Calculated properties

Ir3La (R-3m, rhombohedral) by optB88-vdW => E_f -0.6 eV per atom
ScCl3 (R-3, rhombohedral) by HSEsol => E_f -2.4 eV per atom [expt.: formation enthalpy = -925 kJ/mol (298 K)]